Calculated properties

Formula	Case	Functional	Remark	Shortest pseudocubic lattice parameter [Å]	Intermediate-length cell edge in the pseudocubic setting [Å]	Long-axis lattice parameter of the pseudocubic cell [Å]
Hf₀.₅Zr₀.₅O₂ in the tetragonal P42/nmc phase with 25% cerium substitution on the cation sublattice	stress-free, one quasi-random Hf12Zr12Ce8O64 cell	r²SCAN+rVV10	-	5.159	5.167	5.268
antipolar orthorhombic Pbca Hf₀.₅Zr₀.₅O₂	clamped to the polar phase's (001) plane at +3% biaxial strain, in its own lowest orientation, one quasi-random Hf16Zr16O64 cell	r²SCAN+rVV10	not checked against measurements	4.891	5.191	5.408
tetragonal (P42/nmc) HfO2 with Sc on 6.25% of the cation sites and W on 3.12% of the cation sites	stress-free, one quasi-random Hf29Sc2WO64 cell	r²SCAN+rVV10	not checked against measurements	5.047	5.048	5.172
tetragonal (P42/nmc) Hf0.5Zr0.5O2 with Y on 6.25% of the cation sites and Ta on 6.25% of the cation sites	stress-free, one quasi-random Hf14Zr14Y2Ta2O64 cell	DFT (LDA)	not checked against measurements	5.026	5.041	5.104
Hf₀.₅Zr₀.₅O₂:Ge (6.25 cat%) in the monoclinic P21/c phase	clamped to the polar phase's (001) plane at -1% biaxial strain, in its own lowest orientation, one quasi-random Hf15Zr15Ge2O64 cell	r²SCAN+rVV10	not checked against measurements	4.968	5.225	5.294
HfO₂ in the monoclinic P21/c structure, Sn content 3.12% of cation sites, uncompensated oxygen-vacancy content 3.12% of oxygen sites	stress-free, one quasi-random Hf31SnO62 cell	DFT (r2SCAN)	not checked against measurements	5.113	5.163	5.312
tetragonal (P42/nmc) ZrO₂ co-doped with 6.25 at.% Lu and 6.25 at.% Nb (cation basis)	stress-free, one quasi-random Zr28Lu2Nb2O64 cell	hybrid DFT (HSE06)	not checked against measurements	5.078	5.089	5.206
Ba-doped monoclinic Hf₀.₅Zr₀.₅O₂ (P21/c) with Ba on 6.25% of cation sites and charge-compensating vacancies on 3.12% of O sites	stress-free, one quasi-random Hf15Zr15Ba2O62 cell	DFT-PBEsol	not checked against measurements	5.099	5.255	5.292